First-principles data

At the DFT (r2SCAN) level, LaAg3O6 in P21/m shows a total magnetic moment per atom of 0.00 Bohr magnetons per atom.
At the r2SCAN+rVV10 level, PtSnI6 in R-3 shows a total magnetic moment per atom of 0.00 Bohr magnetons per atom.
According to DFT (r2SCAN), Co18Ge17B in Cm has a total magnetic moment per atom of 0.00 Bohr magnetons per atom.
According to r2SCAN+rVV10, PbBi3Te6 in R-3m has a total magnetic moment per atom of 0.00 Bohr magnetons per atom.
At the DFT (r2SCAN) level, Ag15InSn7TcSe8S16 in P1 shows a total magnetic moment per atom of 0.00 Bohr magnetons per atom.
At the r2SCAN+U+rVV10 level, Ti3W(PO4)6 in R3 shows a total magnetic moment per atom of 0.00 Bohr magnetons per atom.
At the r2SCANh level, LiZnAsS4 in I-4 shows a total magnetic moment per atom of 0.00 Bohr magnetons per atom.
According to DFT (r2SCAN), MgSc2Se4 in P6122 has a total magnetic moment per atom of 0.00 Bohr magnetons per atom.
According to DFT (r2SCAN), Mo3GaSi5 in P3221 has a total magnetic moment per atom of 0.00 Bohr magnetons per atom.
According to DFT (r2SCAN), YIr2 in P63/mmc has a total magnetic moment per atom of 0.00 Bohr magnetons per atom.
According to DFT (r2SCAN), Ra2LaSbO6 in Fm-3m has a total magnetic moment per atom of 0.00 Bohr magnetons per atom.
According to DFT (r2SCAN), beta-Li2TiO3 in C2/c has a total magnetic moment per atom of 0.00 Bohr magnetons per atom.
According to DFT (r2SCAN), LiBaAl3N4 in I4/m has a total magnetic moment per atom of 0.00 Bohr magnetons per atom.
According to DFT (r2SCAN), ScHfAu2 in Fm-3m has a total magnetic moment per atom of 0.00 Bohr magnetons per atom.
At the DFT (r2SCAN) level, Th2CuGa2Si3 in P3m1 shows a total magnetic moment per atom of 0.00 Bohr magnetons per atom.
According to r2SCAN+rVV10, RbZr2OTe2 in P4/mmm has a total magnetic moment per atom of 0.00 Bohr magnetons per atom.